First-principles data

Compound  Symmetry  Theory  Average sound velocity v_m [km/s]  Highest acoustic velocity v_max over all propagation directions [km/s]  Minimum sound velocity over all directions [km/s]  Z_ac (polycrystalline) [MRayl]  Amorphous limit of the lattice thermal conductivity at 300 K from the Cahill model [W m-1 K-1]
CsNbO3  P-1  r2SCAN+rVV10  1.93  4.61  1.08  15.7  0.51